DFT results

Within GGA-PBEsol, a N_O center in cubic perovskite barium zirconate (16.7% N doping) is found to have a length of lattice vector a of 4.213 Å, an average nearest-neighbor distance at the 2-coordinate dopant site of 2.173 Å and a relative change in volume per atom of 2.016 %.
Within GGA-PBEsol, Ca4Hf3ZrTe12 (P-1) is found to have a ρ of 6.484 g/cm^3, a mean nearest-neighbor separation of 2.904 Å, a length of lattice vector a of 7.159 Å, a unit-cell parameter b of 7.800 Å, a unit-cell parameter c of 10.63 Å and an average distance from Hf to its 6 nearest neighbors of 2.857 Å.
A Cd_Al center in rhombohedral LaYAl2O6 (lanthanum yttrium aluminum oxide) (No. 155) (1 out of 8) was studied in GGA-PBEsol (remark: doubtful: the cell's symmetry or starting geometry may have kept it from a lower structure), where its largest local magnetic moment (spin contribution) equals 0.104 Bohr magnetons.
A 2D sheet of Al1 B1 P2 was studied in GGA-PBEsol, where its in-plane ⟨Y2D⟩ equals 82.29 N/m.